Calculated properties

CuAlCOCl4 [P-1], -0.5% uniaxial strain along [100] / r²SCAN+D3(BJ) / lowest zone-centre optic mode frequency (negative when imaginary): 34.89 cm-1
silicon monophosphide (SiP) [R3̄m, rhombohedral], under an applied pressure of 1.5 GPa / SevenNet-l3i5+D3(BJ) (machine-learned potential) / lowest zone-centre optic mode frequency (negative when imaginary): 86.19 cm-1